When (CH3)2NNH2 adsorbed on Rh(111) precovered with 7.9 NH per nm² (1.01 nm² cell) is calculated with optB88-vdW//rev-vdW-DF2 (remark: the same calculation in rev-vdW-DF2 missed its lab check on clean surfaces), the binding energy to the surface (negative if bound) is -0.75 eV.